Hf2MoB2 [Cmmm] by PBEsol -> ω_log 21.4 meV, defect-free London length λL 40 nm, intrinsic coherence length ξ0 1103 nm, twice the first moment of the Eliashberg function α²F(ω) 375 meV²
Ba4AgPbP [P4/mmm, no. 123] by PBEsol -> ω_log 7.2 meV, twice the first moment of the Eliashberg function α²F(ω) 35 meV²
NiAs-type scandium monotelluride by PBEsol -> ω_log 13.1 meV, defect-free London length λL 71 nm, intrinsic coherence length ξ0 3250 nm, twice the first moment of the Eliashberg function α²F(ω) 107 meV², depairing current density Jd of the defect-free crystal 1 MA/cm²
SrHg [Pm-3m, no. 221] by PBEsol -> ω_log 6.7 meV, twice the first moment of the Eliashberg function α²F(ω) 25 meV²
Lu2TaMoC4 [R-3m, no. 166] by PBEsol -> ω_log 16.8 meV, defect-free London length λL 89 nm, intrinsic coherence length ξ0 17 nm, superconducting gap anisotropy on the Fermi surface 62 %, twice the first moment of the Eliashberg function α²F(ω) 1244 meV²
ZrBeB [Immm, no. 71] by PBEsol -> ω_log 35.0 meV, defect-free London length λL 53 nm, intrinsic coherence length ξ0 1027 nm, twice the first moment of the Eliashberg function α²F(ω) 813 meV²
KSn2Sb2 [R-3m, no. 166] by PBEsol -> ω_log 4.8 meV, defect-free London length λL 103 nm, intrinsic coherence length ξ0 109 nm, superconducting gap anisotropy on the Fermi surface 31 %, twice the first moment of the Eliashberg function α²F(ω) 60 meV²
YTe [P63/mmc] by PBEsol -> ω_log 10.3 meV, defect-free London length λL 67 nm, intrinsic coherence length ξ0 1714 nm, twice the first moment of the Eliashberg function α²F(ω) 66 meV²
HfNb4MoSn2 [P-4m2, no. 115] by PBEsol -> ω_log 12.5 meV, defect-free London length λL 110 nm, intrinsic coherence length ξ0 4 nm, superconducting gap anisotropy on the Fermi surface 39 %, twice the first moment of the Eliashberg function α²F(ω) 440 meV²
L12 ScGa3 [Pm-3m] by PBEsol -> ω_log 16.9 meV, defect-free London length λL 35 nm, intrinsic coherence length ξ0 441 nm, superconducting gap anisotropy on the Fermi surface 13 %, twice the first moment of the Eliashberg function α²F(ω) 218 meV²
La2N [I41/amd] by PBEsol -> ω_log 12.5 meV, defect-free London length λL 61 nm, intrinsic coherence length ξ0 71 nm, superconducting gap anisotropy on the Fermi surface 41 %, twice the first moment of the Eliashberg function α²F(ω) 259 meV²
PdGaSi [F-43m, no. 216] by PBEsol -> ω_log 11.5 meV, defect-free London length λL 35 nm, intrinsic coherence length ξ0 361 nm, superconducting gap anisotropy on the Fermi surface 28 %, twice the first moment of the Eliashberg function α²F(ω) 227 meV²
SrCd2Ge2 [I4/mmm, no. 139] by PBEsol -> ω_log 8.0 meV, defect-free London length λL 61 nm, intrinsic coherence length ξ0 91 nm, superconducting gap anisotropy on the Fermi surface 37 %, twice the first moment of the Eliashberg function α²F(ω) 119 meV²
Li4Pb7 [Immm, no. 71] by PBEsol -> ω_log 5.7 meV, defect-free London length λL 50 nm, intrinsic coherence length ξ0 349 nm, superconducting gap anisotropy on the Fermi surface 23 %, twice the first moment of the Eliashberg function α²F(ω) 74 meV²
vulcanite CuTe [Pmmn] by PBEsol -> ω_log 6.7 meV, defect-free London length λL 45 nm, intrinsic coherence length ξ0 1156 nm, superconducting gap anisotropy on the Fermi surface 232 %, twice the first moment of the Eliashberg function α²F(ω) 45 meV²
Ti3AlH [Pm-3m] by PBEsol -> ω_log 22.6 meV, defect-free London length λL 77 nm, intrinsic coherence length ξ0 66 nm, superconducting gap anisotropy on the Fermi surface 31 %, twice the first moment of the Eliashberg function α²F(ω) 488 meV²
half-Heusler MgNiBi [F-43m] by PBEsol -> ω_log 13.7 meV, twice the first moment of the Eliashberg function α²F(ω) 81 meV²
TiAs [Fm-3m] by PBEsol -> ω_log 15.8 meV, defect-free London length λL 51 nm, intrinsic coherence length ξ0 68 nm, superconducting gap anisotropy on the Fermi surface 89 %, twice the first moment of the Eliashberg function α²F(ω) 254 meV²
Re2AlSi [P4mm, no. 99] by PBEsol -> ω_log 17.5 meV, defect-free London length λL 59 nm, intrinsic coherence length ξ0 559 nm, twice the first moment of the Eliashberg function α²F(ω) 231 meV²
LiZnAl2 [P4/mmm, no. 123] by PBEsol -> ω_log 21.3 meV, defect-free London length λL 28 nm, intrinsic coherence length ξ0 3836 nm, twice the first moment of the Eliashberg function α²F(ω) 270 meV²
YIrBi [F-43m, no. 216] by PBEsol -> ω_log 10.9 meV, defect-free London length λL 59 nm, intrinsic coherence length ξ0 385 nm, twice the first moment of the Eliashberg function α²F(ω) 79 meV²
ZrRuBi [F-43m, no. 216] by PBEsol -> ω_log 13.1 meV, defect-free London length λL 64 nm, intrinsic coherence length ξ0 50 nm, superconducting gap anisotropy on the Fermi surface 29 %, twice the first moment of the Eliashberg function α²F(ω) 189 meV²
Li3Sc3Ge2As [P-62m, no. 189] by PBEsol -> ω_log 14.8 meV, defect-free London length λL 117 nm, intrinsic coherence length ξ0 28 nm, superconducting gap anisotropy on the Fermi surface 50 %, twice the first moment of the Eliashberg function α²F(ω) 337 meV²
indium triphosphide [R-3m, no. 166] by PBEsol -> ω_log 20.4 meV, twice the first moment of the Eliashberg function α²F(ω) 193 meV², Bc(0 K) 0 mT